Q: What does B2GP-PLYP-D3(BJ)//ωB97X-D3(BJ) give for the gas-phase dissociative ionization e⁻ + ZnEt(vinyl) → Zn(vinyl) + C2H5⁺ + 2 e⁻ (remark: not checked against measurements)?
A: The thermochemical threshold at 0 K is 10.93 eV.

Q: What does r2SCAN-D4//ωB97X-D3(BJ) give for the gas-phase dissociative electron attachment e⁻ + c-C3F6 → C3F5 (SMILES F[C]1C(F)(F)C1(F)F) + F⁻ (parent molecule: hexafluorocyclopropane) (remark: not checked against measurements)?
A: The thermochemical threshold at 0 K is 1.53 eV.

Task: estimate the r2SCAN-D4//ωB97X-D3(BJ) result for the gas-phase dissociative ionization e⁻ + CoCl2(OH) → CoCl(OH)⁺ + Cl + 2 e⁻ (remark: not checked against measurements).
Answer: thermochemical threshold at 0 K 12.13 eV

Q: What does B2GP-PLYP-D3(BJ)//ωB97X-D3(BJ) give for the gas-phase dissociative electron attachment e⁻ + Hf(MeCp)2Me(OMe) → Hf(MeCp)2Me⁻ + OCH3 (remark: not checked against measurements)?
A: The thermochemical threshold at 0 K is 4.48 eV.

Q: What does CCSD(T)//ωB97X-D3(BJ) give for the gas-phase ion-pair formation e⁻ + GeH2(NHMe2) → GeH2⁻ + HNMe2⁺ + e⁻ (remark: not checked against measurements)?
A: The thermochemical threshold at 0 K is 8.45 eV.

Q: What does B2GP-PLYP-D3(BJ)//ωB97X-D3(BJ) give for the gas-phase dissociative ionization e⁻ + FeH2(CO)2 → FeH(CO)2⁺ + H + 2 e⁻ (remark: not checked against measurements; a ground state's spin is unsure; spin-contaminated; a structure keeps a stray imaginary mode)?
A: The thermochemical threshold at 0 K is 9.90 eV.

Q: What does ωB97M-V//ωB97X-D3(BJ) give for the gas-phase dissociative electron attachment e⁻ + Si(OH) → Si⁻ + OH (remark: not checked against measurements)?
A: The thermochemical threshold at 0 K is 3.82 eV.

Task: estimate the PBE0-D3(BJ)//ωB97X-D3(BJ) result for the gas-phase dissociative electron attachment e⁻ + SiMe2F → SiMe2⁻ + F (remark: not checked against measurements).
Answer: thermochemical threshold at 0 K 4.99 eV

Q: What does B2GP-PLYP-D3(BJ)//ωB97X-D3(BJ) give for the gas-phase dissociative electron attachment e⁻ + Ir(acac)3 → Ir(acac)2 + acac⁻ (acac: acetylacetonato) (remark: not checked against measurements)?
A: The thermochemical threshold at 0 K is 0.66 eV.

Q: What does ωB97M-V//ωB97X-D3(BJ) give for the gas-phase DEA pathway of FeF(CO)2 with FeF(CO)⁻ as the ionic fragment and CO as the neutral fragment (remark: not checked against measurements; a ground state's spin is unsure; spin-contaminated)?
A: The thermochemical threshold at 0 K is -0.52 eV.

Q: What does ωB97M-V//ωB97X-D3(BJ) give for the gas-phase ion-pair formation e⁻ + Ti(vinyl)4 → Ti(vinyl)3⁺ + C2H3⁻ + e⁻ (remark: not checked against measurements)?
A: The thermochemical threshold at 0 K is 8.05 eV.

Task: estimate the ωB97M-V//ωB97X-D3(BJ) result for the gas-phase dissociative ionization e⁻ + Nb(NtBu)H3 → Nb(NtBu)H2⁺ (rearranged) + H + 2 e⁻ (remark: not checked against measurements; unsure, as CCSD(T) disagrees; a ground state's spin is unsure).
Answer: thermochemical threshold at 0 K 9.89 eV

Q: What does PBE0-D3(BJ)//ωB97X-D3(BJ) give for the gas-phase electron-impact dissociative ionization CClBr3 + e⁻ → Cl⁺ + CBr3 + 2e⁻?
A: The thermochemical threshold at 0 K is 15.77 eV.

Task: estimate the r2SCAN-D4//ωB97X-D3(BJ) result for the gas-phase dissociative ionization e⁻ + RhCp(CNMe) → Rh(CNMe)⁺ + Cp + 2 e⁻ (CNMe: methyl isocyanide) (remark: not checked against measurements; a ground state's spin is unsure).
Answer: thermochemical threshold at 0 K 9.73 eV

Q: What does r2SCAN-D4//ωB97X-D3(BJ) give for the gas-phase dissociative electron attachment e⁻ + SiEt(NMe2)3 → Si(NMe2)3 + C2H5⁻ (remark: not checked against measurements)?
A: The thermochemical threshold at 0 K is 3.78 eV.

Task: estimate the B2GP-PLYP-D3(BJ)//ωB97X-D3(BJ) result for the electron-induced dipolar dissociation of gaseous Si(O)HBr into H⁻ and SiOBr⁺ (remark: not checked against measurements).
Answer: thermochemical threshold at 0 K 11.89 eV

Q: What does r2SCAN-D4//ωB97X-D3(BJ) give for the gas-phase dissociative ionization e⁻ + Te2 → Te⁺ + Te + 2 e⁻ (parent molecule: ditellurium) (remark: not checked against measurements)?
A: The thermochemical threshold at 0 K is 11.63 eV.

Task: estimate the PBE0-D3(BJ)//ωB97X-D3(BJ) result for the gas-phase dissociative ionization e⁻ + Si(allyl)Me3 → Si(allyl)Me2⁺ + CH3 + 2 e⁻ (remark: not checked against measurements).
Answer: thermochemical threshold at 0 K 9.61 eV

Task: estimate the B2GP-PLYP-D3(BJ)//ωB97X-D3(BJ) result for the gas-phase dissociative electron attachment e⁻ + SnMe3(GeH3) → SnMe3 + GeH3⁻ (remark: not checked against measurements).
Answer: thermochemical threshold at 0 K 1.35 eV

Q: What does CCSD(T)//ωB97X-D3(BJ) give for the gas-phase dissociative electron attachment e⁻ + Ag(CNMe) → Ag⁻ + CNMe (CNMe: methyl isocyanide) (remark: not checked against measurements)?
A: The thermochemical threshold at 0 K is -0.99 eV.

Q: What does PBE0-D3(BJ)//ωB97X-D3(BJ) give for the gas-phase DI process e⁻ + CF3NF2 → 2e⁻ + CF3⁺ + NF2 (parent molecule: pentafluoromethylamine)?
A: The thermochemical threshold at 0 K is 11.54 eV.

Q: What does CCSD(T)//ωB97X-D3(BJ) give for the gas-phase ion-pair formation e⁻ + MoH(CO) → Mo(CO)⁺ + H⁻ + e⁻ (remark: not checked against measurements)?
A: The thermochemical threshold at 0 K is 8.42 eV.

Q: What does B2GP-PLYP-D3(BJ)//ωB97X-D3(BJ) give for the gas-phase ion-pair formation e⁻ + SnH2(PMe3) → SnH2⁻ + PMe3⁺ + e⁻ (remark: not checked against measurements)?
A: The thermochemical threshold at 0 K is 7.83 eV.

Task: estimate the CCSD(T)//ωB97X-D3(BJ) result for the gas-phase dissociative ionization e⁻ + HfCl(NMe2) → Hf(NMe2)⁺ + Cl + 2 e⁻ (remark: not checked against measurements; the spin-orbit correction may lower a closed shell slightly too much; spin-contaminated).
Answer: thermochemical threshold at 0 K 11.20 eV